Simulation summary

| Formula | Symmetry | Case | Functional | Formation energy [eV] |
|---|---|---|---|---|
| hafnium titanium nitride (Hf4TiN4) | I4/m, #87 | V_Ti (q = 0) center, titanium-rich environment | r2SCAN meta-GGA | 2.34 |
| double perovskite Sr2NiTeO6 | C2/m, #12 | V_Te (q = 0) center, tellurium-rich environment | r2SCAN+U | 10.60 |